DFT results

* TiAlN2 (I4_1/amd, no. 141), O_i diffusion, at rest O takes a site of N and pushes that atom out, in the fastest direction, within the (001) plane, under 1 bar of O2, as if the solution stayed dilute and no compound formed: PBEsol + harmonic transition-state theory on rescaled r2SCAN geometries and vibrations (remark: not checked against measurements) log10 P (permeability in atoms/m/s, T = 100 °C) -22.9, log10 P (permeability in atoms/m/s, T = 400 °C) -4.7, log10 P (permeability in atoms/m/s, T = 800 °C) 3.7
* copper dialuminide (I4/mcm, no. 140), S_i diffusion, direction of maximum diffusivity [001], in S2 at 1 bar, extrapolated from infinite dilution, compound phases not considered: PBEsol + harmonic transition-state theory on rescaled r2SCAN geometries and vibrations (remark: not checked against measurements) log10 P (permeability in atoms/m/s, T = 400 °C) 12.2, log10 P (permeability in atoms/m/s, T = 800 °C) 14.3
* ruthenium monosilicide (Pm-3m, no. 221), F_i diffusion, HF/H2 atmosphere at 1 bar per gas, treated as a dilute solid solution with no compound precipitation: r2SCAN + harmonic transition-state theory (remark: not checked against measurements) log10 P (permeability in atoms/m/s, T = 100 °C) -61.1, log10 P (permeability in atoms/m/s, T = 400 °C) -25.9, log10 P (permeability in atoms/m/s, T = 800 °C) -9.5
* titanium nitride (Fm-3m, no. 225), I_i diffusion, at rest I takes a site of N and pushes that atom out, under 1 bar each of HI and H2, as if the solution stayed dilute and no compound formed: r2SCAN + harmonic transition-state theory (remark: not checked against measurements; the small cell strains the interstitial, raising its energy; the small cell strains the saddle, raising its energy; a lower path may have been missed) log10 P (permeability in atoms/m/s, T = 100 °C) -238.9, log10 P (permeability in atoms/m/s, T = 400 °C) -124.8, log10 P (permeability in atoms/m/s, T = 800 °C) -71.9